Calculated properties

Q: What does HSE06 hybrid DFT give for the (11$\bar{2}$0) face of Cu$_2$Ga$_2$MgSr (P$\bar{3}$m1, No. 164) (t$_{film}$ = 6.4 Å) (remark: doubtful: it includes the strain energy of another functional's geometry)?
A: The surface energy is 0.97 J/m2.